Compound & Symmetry & System & Method & Remark & Result & expt. \\
\hline
RuCuAg & I4mm & - & DFT (PBE) & - & DOS within ~0.4 eV of E_F 0.893 states/eV per atom & - \\
trigonal ordered CdS0.5Se0.5 & P3m1 & - & GLLB-SC & - & calculated E_g^dir 1.710 eV & - \\
trirutile-type magnesium ditantalate(001) slab & - & 4.6 Å thin film & DFT (PBE) & - & valence band maximum below the vacuum level 7.16 eV & - \\
L12-ordered Fe3Pt(111) slab & - & 10.6 Å thin film & DFT (PBEsol) & - & γ_surf 2.26 J m-2 & - \\
hexagonal TlGaSSe & P-6m2 & As substitutional on S (As_S), 1 of 8 replaced & HSE03 & doubtful: the step to a band edge, which was taken from another method's bands, may not hold here & calculated HOMO-LUMO gap 0.000 eV & - \\
triclinic Ta4Nb2C2N & P1 & - & MACE-MPA-0 (machine-learned potential) & - & bulk modulus B 272 GPa & - \\
monoclinic ordered SnSi1.5Ge1.5C & Cm & In substitutional on Sn (In_Sn) (3-fold site), 1 of 6 replaced & DFT (r2SCAN) & - & lattice parameter a 6.479 Å; unit cell dimension b 3.741 Å; cell parameter along the c axis 15.95 Å; ⟨d⟩ from the doped site to its 3 NNs 2.310 Å; volume change per atom -0.284 % & - \\
trigonal ordered NbSSe0.5Te0.5 & P3m1 & neutral Se-site vacancy (V_Se), supercell of 24 atoms & PBE+D3(BJ) & - & average outward displacement of the defect's nearest neighbors 0.193 Å; maximum host-atom displacement 0.261 Å & - \\
defect chalcopyrite zinc indium telluride & - & neutral In-site vacancy (V_In) (site 2 of 2), supercell of 35 atoms & DFT (r2SCAN) & - & total magnetic moment per cell 1 Bohr magnetons; maximum atom-resolved spin moment 0.204 Bohr magnetons & - \\
trigonal ordered Si0.75Ge0.25O2 & P3m1 & - & rigid-ion Morse (force field) & - & V/N 17.9 Å^3/atom & - \\
TaNb3V2C6 & C2/m & - & DFT (r2SCAN) & doubtful: it includes the strain energy of another functional's geometry & heat of formation -0.63 eV/atom & - \\
rhombohedral ordered In0.5Ga0.5Se & R3m & - & BLYP+D3(BJ) & - & V/N 27.1 Å^3/atom & - \\
Ti2GaAs3 & P-6m2 & (11-20) surface, 7.2 Å film & DFT (r2SCAN) & doubtful: it includes the strain energy of another functional's geometry & γ_surf 0.72 J m-2 & - \\
InAl2As3 & I-4m2 & (100) surface, 4.1 Å film & PET-MAD-S 1.6 (machine-learned potential) & - & γ_surf 0.60 J m-2 & - \\
rhombohedral ordered AlP0.75As0.25(11-20) slab & R3m & 9.8 Å thin film & DFT (PBE) & - & γ_surf 0.83 J m-2 & - \\
tetragonal vanadyl molybdate & P4/n & free-standing 2D crystal, 2 ML & hybrid DFT (HSE06) & doubtful: this k-mesh is coarse for a metal & electron affinity 5.55 eV & - \\
half-Heusler ScPtSb & F-43m & Fe substitutional on Pt (Fe_Pt), 1 of 8 replaced & DFT (PBEsol) & doubtful & total magnetic moment per cell 0.295 Bohr magnetons; maximum atom-resolved spin moment 0.204 Bohr magnetons & - \\
trigonal Ga3AlN3P & P3m1 & Cd substitutional on Ga (Cd_Ga) (site 3 of 3), 1 of 12 replaced & PET-MAD-S 1.6 (machine-learned potential) & - & energy of substitution 1.63 eV & - \\
B1 hafnium(III) nitride(110) slab & - & 8.0 Å thin film & DFT (PBE) & doubtful & DOS within ~0.2 eV of E_F 0.577 states/eV per atom & - \\
elemental silicon(111) slab & - & H-terminated 12.6 Å slab & HSEsol & - & valence band maximum below the vacuum level 5.18 eV & - \\
trigonal Mn2P2As3Cl3 & P31m & free-standing 2D crystal, layer number N = 1 & rev-vdW-DF2 & doubtful & vacuum work function 5.99 eV & - \\
B20 NiSi & P213 & Al substituting for Ni, 12.5% Al & DFT-LDA & - & DOS within ~0.4 eV of E_F 0.430 states/eV per atom & - \\
WMoC2 & P-3m1 & - & DFT (PBE) & - & calculated energy gap 0.00 eV & WMoC2 (hexagonal, P-6m2): band gap = 0 eV (a metal, no gap) \\
tetragonal ordered In0.5Al0.5N & I-42d & - & hybrid DFT (HSE06) & - & calculated E_g^dir 2.580 eV & In0.5Al0.5N (alloy, wurtzite, P63mc): optical gap = 2.56 eV (film, sputtered on sapphire, degenerate n-type 10^20-10^21 cm-3, Burstein-Moss shifted) \\
orthorhombic ordered W0.5Mo0.5GeSi(010) slab & Cmmm & 8.1 Å thin film & DFT (PBE) & - & vacuum work function 4.39 eV & - \\
trigonal Ge6Si5C & P3m1 & neutral Ge-site vacancy (V_Ge) (site 2 of 6), supercell of 36 atoms & DFT (PBEsol) & - & DOS within ~0.4 eV of E_F 0.195 states/eV per atom & - \\
rock-salt lead monoselenide(001) slab & Fm-3m & 6.2 Å thin film & rSCAN & - & valence band maximum below the vacuum level 4.62 eV & - \\
AgAl & P-6m2 & (11-20) surface, 5.9 Å film & EAM (force field) & - & γ_surf 1.11 J m-2 & - \\
triclinic gallium scandium aluminum oxide Ga2ScAlO6 & P1 & - & MACE-MPA-0 (machine-learned potential) & - & V/N 11.2 Å^3/atom & - \\
cubic ordered Al0.25In0.75N & P-43m & - & DFT (r2SCAN) & - & bulk modulus B 156 GPa & - \\
cubic sodium platinum hydride Na2PtH6(110) slab & Fm-3m & 5.1 Å thin film & HSE06@PBE & - & calculated energy gap 5.15 eV & - \\
InGaAl2S6 & Cm & (010) surface, 7.4 Å film & DFT (PBEsol) & - & average nearest-neighbour interatomic distance 2.253 Å; geometric slab thickness excluding atomic radii 6.361 Å; min. internuclear distance 2.157 Å & - \\